Computed values

When Al8 Ni1 Zr2 (P4/mmm) is calculated with optPBE-vdW, the cell volume per atom is 16.8 A^3/atom. When In1 Pd1 Pt1 Sc1 (F$\bar{4}$3m) (-3.6% biaxial strain in the (111) plane, other dimensions held) is calculated with r2SCAN (remark: without LO-TO splitting), the highest optical phonon frequency at Γ is 256 cm-1. We ran GFN1-xTB (tight binding) on ordered Si$_{0.5}$Ge$_{0.5}$ (R$\bar{3}$m) and found that its cell volume per atom is 23.0 A^3/atom. When In3 Nb1 (I4/mmm) is calculated with BEEF-vdW, the formation energy from the elements is 0.12 eV/atom. We ran PBEsol+U on Ce1 Rb1 S2 (R$\bar{3}$m) and found that its total magnetic moment per atom is 0.25 Bohr magnetons per atom. We ran HSE06 on Cl1 O2 Rb1 (C2/c) and found that its lowest zone-center optical phonon frequency (negative if imaginary) is 25.88 cm-1. We ran HSE06 on Ba1 Cu1 Ga3 (I4mm) (remark: doubtful: it includes the strain energy of another functional's geometry) and found that its formation energy from the elements is -0.37 eV/atom. We ran r2SCAN on Sn7C (Pmm2) and found that its lowest zone-center optical phonon frequency (negative if imaginary) is 37.28 cm-1. We ran PBEsol on Au1 C2 K1 (P4$_{2}$/mmc) (+1.2% biaxial strain in the (001) plane) and found that its cell volume per atom is 24.8 A^3/atom. We ran r2SCAN on B4 P3 Sb1 (Amm2) and found that its lowest zone-center optical phonon frequency (negative if imaginary) is 139.2 cm-1, its lattice thermal conductivity at room temperature, averaged over x, y and z is 158.4 W m-1 K-1 and its average κ$_{L}$ at room temperature (isotopically pure) is 179.4 W m-1 K-1. When Au1 Li1 Mg1 Ti1 (F$\bar{4}$3m) is calculated with r2SCAN, the volumetric mass density is 7.081 g cm⁻³, the average nearest-neighbor distance ⟨d$_{NN}$⟩ is 2.760 Å, the unit cell dimension a is 6.374 Å and the average distance from the Li site to its 8 nearest neighbors is 2.760 Å. When Cu2 Ti3 (I4/mmm) (at 8 GPa) is calculated with r2SCAN, the lowest zone-center optical phonon frequency (negative if imaginary) is 162.8 cm-1. We ran PBEsol on C3 Hf1 Nb1 Ta1 (Imm2) (-0.5% uniaxial strain along [100]) (remark: without LO-TO splitting) and found that its highest optical phonon frequency at Γ is 652 cm-1. We ran SG4 on Au2Pd2SnSb (R3m) and found that its cell volume per atom is 20.3 A^3/atom. We ran r2SCAN on ordered Hf$_{1.5}$Zr$_{0.5}$Sn (P$\bar{4}$m2) (-1.5% biaxial strain in the (001) plane) and found that its lowest zone-center optical phonon frequency (negative if imaginary) is 64.88 cm-1. We ran r2SCAN on Al3 Ga1 N2 Sb2 (Cmm2) and found that its formation energy from the elements is -0.38 eV/atom. We ran r2SCAN+rVV10 on In5NSb4 (I-4) and found that its formation energy from the elements is -0.11 eV/atom. We ran MACE-MPA-0 (machine-learned potential) on Hf2 Nb1 S12 V5 (P1) (+3.6% biaxial strain in the (001) plane) and found that its energy difference ΔE with respect to the unstrained lattice is 12.61 meV/atom and its ⟨σ$_{∥}$⟩ (tension positive) is 2.670 GPa. When C1 Mg1 Zr3 (Pm$\bar{3}$m) is calculated with PET-MAD-S 1.6 (machine-learned potential), the lowest zone-center optical phonon frequency (negative if imaginary) is 183.3 cm-1. When Au4 In1 Sn3 (Pmm2) is calculated with HSE06 (remark: without LO-TO splitting), the highest optical phonon frequency at Γ is 172 cm-1. We ran rVV10 on Cd1 O6 Pt1 Sn2 (Cmmm) (+1.5% uniaxial strain along [001]) and found that its DOS within ~0.2 eV of E$_{F}$ is 0.077 states/eV per atom. When Li1 O8 (Cm) is calculated with AM05 (remark: doubtful: the cells may differ in a second way, such as a distortion that only some of them made, so their differences needn't come from the stated change), the DOS within ~0.2 eV of E$_{F}$ is 0.279 states/eV per atom. When Cu3 Mg2 Sc2 Zn1 (P$\bar{4}$m2) is calculated with r2SCAN, the formation energy from the elements is -0.24 eV/atom. We ran LDA on Au1 In1 Pd2 (P4/mmm) and found that its formation energy from the elements is -0.46 eV/atom. We ran PET-OMat-S (machine-learned potential) on Mo1 Pt1 (P4/mmm) and found that its formation energy from the elements is -0.27 eV/atom. When LaCuGa2Al (Imm2) is calculated with BEEF-vdW, the formation energy from the elements is -0.53 eV/atom. We ran r2SCAN on ZrCo2P2 (P-3m1) (at 3 GPa) and found that its lowest zone-center optical phonon frequency (negative if imaginary) is 176.4 cm-1. We ran PBEsol on Ag2 Cu1 Mg3 (P4/mmm) (on the lattice of Mg3AuAg2) and found that its product of resistivity and electron mean free path along the c direction is 10.26 10⁻¹⁶ Ω m². When Ge1 Hf1 O4 (Cmmm) (+2% biaxial strain in the (001) plane) is calculated with DD-r2SCANH, the calculated min. direct gap is 4.097 eV. When Cd1 S3 Te1 Zn3 (Cm) (+1.5% uniaxial strain along [100]) is calculated with HSE06 (remark: without LO-TO splitting), the highest optical phonon frequency at Γ is 299 cm-1. When Cd1 Hg3 Se5 Zn1 (Imm2) (at 2 GPa) is calculated with B3PW91, the calculated min. direct gap is 0.834 eV. When Ca1 F1 O1 (C2/m) is calculated with PBEsol (remark: without LO-TO splitting), the highest optical phonon frequency at Γ is 898 cm-1.